Simulation summary

According to rev-vdW-DF2, surface-bound AlCl3 on aluminum-terminated Al3Ta(110) has a shortest Al-Ta distance (adsorbate Al, surface Ta) of 2.74 Å, a shortest aluminum-aluminum bond from adsorbate to surface of 2.96 Å, a shortest Cl-Al distance (adsorbate Cl, surface Al) of 2.39 Å and a longest intra-adsorbate Al-Cl bond length of 2.34 Å.